First-principles data

α-cristobalite SiO2(101) slab with single (Q3) silanols at a coverage of 4.9 nm⁻², surface O atom (bonded to Si, and to In of the adsorbate; accepting an H bond from O; 0.4 Å below the adsorbate-free surface's top heavy atom) beside the adsorbed product of the step O-InMe2* + NH3 → O-InMe(NH2)* + CH4 (earlier: InMe3 binds at O-H and loses Me as CH4), adsorbed at a surface density of 0.61 × 10¹⁴ per cm² by HSE06 ΔSCF on r2SCAN+rVV10 geometries (remark: its lab check passed, but had no case like this; the product may have lower forms) -> O 1s core-level binding energy (CLBE, from the surface's pre-adsorption vacuum level, aligned to one measured peak) 536.52 eV, O 1s BE shift from the substrate signal -1.44 eV
hydroxylated (001) surface of monoclinic HfO2 with 7.6 bridging OH groups per nm², surface O atom (bonded to H and 2 Hf, and to Al of the adsorbate; 0.1 Å above the adsorbate-free surface's top heavy atom; one of 2 alike) beside reacted AlCl3 (split into AlCl2 (on Hf and O) and Cl (on Hf)), adsorbed at a surface density of 0.95 × 10¹⁴ per cm² by PBEsol ΔSCF on r2SCAN+rVV10 geometries (remark: its lab check passed, but had no case like this; other products may be lower) -> O 1s core-level binding energy (CLBE, from the surface's pre-adsorption vacuum level, aligned to one measured peak) 537.42 eV, O 1s BE shift from the substrate signal 2.02 eV